First-principles data

With LAK on r2SCAN geometries, we obtain for an O atom (bonded to 2 Ga and 1 Zn at 1.81 to 2.45 Å) in amorphous oxide of Ga and Zn in the atomic ratio 2:1 (defect-free, quenched sample 6) (remark: such values missed their lab check; a learned potential made the glass) an electric quadrupole coupling constant C_Q of the O-17 nucleus of 4.10 MHz.

With r2SCAN meta-GGA, we obtain for an O atom (bonded to 4 In; 3.17 Å from the defect) at interstitial H (charge +1; as a hydroxyl; nearest metals In at 2.7 Å, In at 2.7 Å, In at 2.8 Å, Ga at 3.1 Å and In at 3.5 Å) in amorphous oxide of In and Ga in the atomic ratio 3:1 (remark: such values missed their lab check; a learned potential made the glass; the sign means little, as η is near 1) an electric quadrupole coupling constant C_Q of the O-17 nucleus of 3.10 MHz and an EFG tensor asymmetry of 0.95.

With r2SCAN meta-GGA, we obtain for an O atom (bonded to 1 In, 1 Ga and 1 Zn; to 1 In, 1 Ga and 2 Zn without the defect; 3.16 Å from the defect) at an O vacancy with one H 4.8 Å away (charge -1; as H on metal; the missing O was bonded to 1 In and 2 Zn; the metals nearest to the vacant site are In at 1.4 Å, Zn at 2.0 Å, Zn at 2.5 Å, Zn at 3.1 Å and Zn at 3.3 Å) in amorphous In-Ga-Zn oxide (In:Ga:Zn = 1:1:2) (remark: such values missed their lab check; a learned potential made the glass; metals trap two of the electrons, and in HSE06 such forms are almost never as stable as charge +1) an electric quadrupole coupling constant C_Q of the O-17 nucleus of -5.17 MHz and an EFG tensor asymmetry of 0.86.

Calculations on an O atom (bonded to 4 In at 2.02 to 2.37 Å) in amorphous mixed oxide of indium, gallium and zinc in the atomic proportions 2:1:1 (defect-free, quenched sample 8) with r2SCAN with semicore states (remark: such values missed their lab check; a learned potential made the glass) yield an electric quadrupole coupling constant C_Q of the O-17 nucleus of -2.24 MHz.

With r2SCAN with semicore states, we obtain for an O atom (bonded to 3 In at 2.00 to 2.04 Å) in amorphous In-Ga oxide (In:Ga = 2:1) (defect-free, quenched sample 8) (remark: such values missed their lab check; a learned potential made the glass) an electric quadrupole coupling constant C_Q of the O-17 nucleus of 5.10 MHz.

With r2SCAN meta-GGA, we obtain for an O atom (bonded to 2 In and 2 Zn; 2.81 Å from the defect) at an O vacancy holding one H (charge -1; as H on metal; the missing O was bonded to 2 In and 2 Zn; nearest metals Zn at 1.8 Å, In at 1.9 Å, In at 1.9 Å, Zn at 2.5 Å and Zn at 3.1 Å) in amorphous mixed oxide of indium, gallium and zinc in the atomic proportions 5:1:6 (remark: such values missed their lab check; a learned potential made the glass; the structure isn't a minimum in HSE06; metals trap two of the electrons, and in HSE06 such forms are almost never as stable as charge +1) an electric quadrupole coupling constant C_Q of the O-17 nucleus of 1.72 MHz and an EFG tensor asymmetry of 0.86.

With r2SCAN meta-GGA, we obtain for an O atom (bonded to 2 In and 1 Zn; 2.94 Å from the defect) at an O vacancy holding two H (charge 0; as two H on metals; the missing O was bonded to 2 In, 1 Ga and 1 Zn; nearest metals Zn at 2.1 Å, In at 2.2 Å, Ga at 2.3 Å, In at 2.4 Å and In at 3.3 Å) in amorphous mixed oxide of indium, gallium and zinc in the atomic proportions 1:2:1 (remark: such values missed their lab check; a learned potential made the glass) an electric quadrupole coupling constant C_Q of the O-17 nucleus of 4.71 MHz and an EFG tensor asymmetry of 0.17.

Calculations on an O atom (bonded to 2 In and 2 Zn at 1.92 to 2.27 Å) (the lower in coupling of 2 such) in amorphous In-Zn oxide (In:Zn = 1:1) (defect-free, quenched sample 7) with r2SCAN with semicore states (remark: such values missed their lab check; a learned potential made the glass) yield an electric quadrupole coupling constant C_Q of the O-17 nucleus of 1.83 MHz.

With HSE06 on r2SCAN geometries, we obtain for an O atom (bonded to 1 Ga and 3 Zn; 2.77 Å from the defect) at an O vacancy holding one H (charge -1; as H on metal; the missing O was bonded to 4 Zn; nearest metals Zn at 1.7 Å, Zn at 2.0 Å, Zn at 2.3 Å, Zn at 2.7 Å and Zn at 3.3 Å) in amorphous Ga-Zn oxide (Ga:Zn = 1:2) (remark: such values missed their lab check; a learned potential made the glass; it may ionize in a larger cell; metals trap two of the electrons, and in HSE06 such forms are almost never as stable as charge +1; includes a lasting rearrangement of the glass) an electric quadrupole coupling constant C_Q of the O-17 nucleus of -4.33 MHz.

Calculations on an O atom (bonded to 4 Zn at 1.92 to 2.03 Å) (the higher in coupling of 2 such) in amorphous In-Zn oxide (In:Zn = 1:5) (defect-free, quenched sample 3) with LAK on r2SCAN geometries (remark: such values missed their lab check; a learned potential made the glass; the sign means little, as η is near 1) yield an electric quadrupole coupling constant C_Q of the O-17 nucleus of -1.55 MHz.

With r2SCAN meta-GGA, we obtain for an O atom (bonded to 3 Ga; 2.60 Å from the defect) at interstitial H (charge -1; as H on metal; nearest metals Zn at 1.6 Å, Zn at 1.7 Å, Ga at 3.2 Å, Ga at 3.2 Å and Ga at 3.5 Å) in amorphous oxide of Ga and Zn in the atomic ratio 1:1 (remark: such values missed their lab check; a learned potential made the glass; usually not the lowest form at this charge; includes a lasting rearrangement of the glass) an electric quadrupole coupling constant C_Q of the O-17 nucleus of 6.16 MHz and an EFG tensor asymmetry of 0.33.

With r2SCAN meta-GGA, we obtain for an O atom (bonded to 1 Ga and 3 Zn; 2.92 Å from the defect) at an O vacancy holding one H (charge -1; as H on metal; the missing O was bonded to 2 Ga and 2 Zn; nearest metals Zn at 1.6 Å, Ga at 1.8 Å, Ga at 2.1 Å, Zn at 2.2 Å and Ga at 3.2 Å) in amorphous oxide of Ga and Zn in the atomic ratio 5:1 (remark: such values missed their lab check; a learned potential made the glass; metals trap two of the electrons) an electric quadrupole coupling constant C_Q of the O-17 nucleus of 4.01 MHz and an EFG tensor asymmetry of 0.61.